First-principles data

formula & case & functional & remark & result \\
\hline
glassy InGaZnO$_{4}$ & Zn atom (bonded to 4 O; 2.44 Å from the defect) at interstitial H (charge -1; as a hydroxyl; nearest metals Zn at 2.4 Å, Ga at 2.5 Å, Ga at 2.7 Å, Zn at 2.9 Å and Zn at 2.9 Å) & DFT (r2SCAN) & such values missed their lab check; a learned potential made the glass; it may ionize in a larger cell; metals trap two of the electrons, and in HSE06 such forms are almost never as stable as charge +1 & nuclear quadrupole coupling constant C_Q of ⁶⁷Zn 14.6 MHz; quadrupolar asymmetry parameter η$_{Q}$ 0.55 \\
a-In-Zn-O (cation ratio In:Zn = 1:2) & Zn atom (bonded to 4 O; 2.96 Å from the defect) at an O vacancy holding two H (charge +2; as one H on metal and a hydroxyl; the missing O was bonded to 2 In and 2 Zn; nearest metals Zn at 1.9 Å, In at 2.0 Å, In at 2.3 Å, Zn at 3.0 Å and Zn at 3.5 Å) & HSE06 on r²SCAN geometries & such values missed their lab check; a learned potential made the glass; the sign means little, as η is near 1 & nuclear quadrupole coupling constant C_Q of ⁶⁷Zn -27.4 MHz \\
amorphous InGaZnO_x (In/Ga/Zn molar ratio 3/1/2) & Zn atom (bonded to 4 O at 1.96 to 2.08 Å), defect-free, quenched sample 1 & HSE06 on r²SCAN geometries & such values missed their lab check; a learned potential made the glass & nuclear quadrupole coupling constant C_Q of ⁶⁷Zn 19.6 MHz \\
amorphous In-Ga-Zn oxide (In:Ga:Zn = 1:3:6) & Zn atom (bonded to 4 O and 1 H; to 5 O without the defect; 1.68 Å from the defect) at an O vacancy holding two H (charge 0; as two H on metals; the missing O was bonded to 1 Ga and 3 Zn; nearest metals Ga at 1.9 Å, Zn at 2.0 Å, Zn at 2.0 Å, Zn at 2.3 Å and Ga at 3.4 Å) & DFT (r2SCAN) & such values missed their lab check; a learned potential made the glass & nuclear quadrupole coupling constant C_Q of ⁶⁷Zn 18.3 MHz; quadrupolar asymmetry parameter η$_{Q}$ 0.54 \\